First-principles data

| Compound | Space group | System | Functional | Result |
|---|---|---|---|---|
| Cu2GeSeTe2 | Imm2 | (100) surface, 8.5 Å film | r2SCAN meta-GGA | mean distance to the nearest neighbour 2.427 Å; distance between the film's outermost nuclei 6.617 Å; shortest distance between two atoms 2.343 Å |
| TaNiGe(100) slab | Pnma | 9.3 Å film | r2SCAN meta-GGA | mean distance to the nearest neighbour 2.428 Å; distance between the film's outermost nuclei 9.086 Å; shortest distance between two atoms 2.274 Å |
| cadmium(II) telluride(110) slab | Pbca | 9.0 Å film | HSE06 hybrid DFT | mean distance to the nearest neighbour 2.781 Å; distance between the film's outermost nuclei 7.559 Å; shortest distance between two atoms 2.720 Å |
| TaPd | P4/mmm | (110) surface, 11.8 Å film | r2SCAN meta-GGA | mean distance to the nearest neighbour 2.752 Å; distance between the film's outermost nuclei 9.757 Å; shortest distance between two atoms 2.722 Å |
| MgNbCo2(110) slab | Fm-3m | 6.3 Å film | r2SCAN meta-GGA | mean distance to the nearest neighbour 2.538 Å; distance between the film's outermost nuclei 4.785 Å; shortest distance between two atoms 2.492 Å |
| zinc tin trioxide | R3m | freestanding sheet, 2 layers | r2SCAN+D3(BJ) | mean distance to the nearest neighbour 2.017 Å; height between the outermost atoms 11.13 Å; mean spacing of the layers 6.813 Å |
| Ti3TaSn2(10-10) slab | P-3m1 | 12.1 Å film | r2SCAN meta-GGA | mean distance to the nearest neighbour 2.761 Å; distance between the film's outermost nuclei 11.13 Å; shortest distance between two atoms 2.700 Å |
| YSiO(11-20) slab | R-3m | 9.4 Å film | r2SCAN meta-GGA | mean distance to the nearest neighbour 2.230 Å; distance between the film's outermost nuclei 7.676 Å; shortest distance between two atoms 2.154 Å |
| CoPTe(010) slab | P21/c | 8.7 Å film | r2SCAN meta-GGA | mean distance to the nearest neighbour 2.264 Å; distance between the film's outermost nuclei 7.577 Å; shortest distance between two atoms 2.091 Å |
| Ti3AsSe3(10-10) slab | P63/m | 8.5 Å film | r2SCAN meta-GGA | mean distance to the nearest neighbour 2.479 Å; distance between the film's outermost nuclei 7.801 Å; shortest distance between two atoms 2.397 Å |
| HfAu2Al | P63/mmc | (10-10) surface, 11.4 Å film | r2SCAN meta-GGA | mean distance to the nearest neighbour 2.668 Å; distance between the film's outermost nuclei 9.938 Å; shortest distance between two atoms 2.544 Å |
| MgC2 | P42/mnm | (110) surface, 5.5 Å film | HSE06 hybrid DFT | mean distance to the nearest neighbour 1.549 Å; distance between the film's outermost nuclei 4.081 Å; shortest distance between two atoms 1.245 Å |
| Hf2TaS4Se2 | C2/m | freestanding sheet, 2 layers | r2SCAN+D3(BJ) | mean distance to the nearest neighbour 2.526 Å; height between the outermost atoms 9.337 Å; mean spacing of the layers 6.072 Å |
| Nb3Ir4Zn | P4/mmm | (110) surface, 6.1 Å film | r2SCAN meta-GGA | mean distance to the nearest neighbour 2.617 Å; distance between the film's outermost nuclei 5.115 Å; shortest distance between two atoms 2.536 Å |
| TaMo10(100) slab | C2/m | 5.6 Å film | r2SCAN meta-GGA | mean distance to the nearest neighbour 2.555 Å; distance between the film's outermost nuclei 4.700 Å; shortest distance between two atoms 2.487 Å |
| Ti2Nb3N5(001) slab | C2/m | 9.7 Å film | r2SCAN meta-GGA | mean distance to the nearest neighbour 2.046 Å; distance between the film's outermost nuclei 8.732 Å; shortest distance between two atoms 1.907 Å |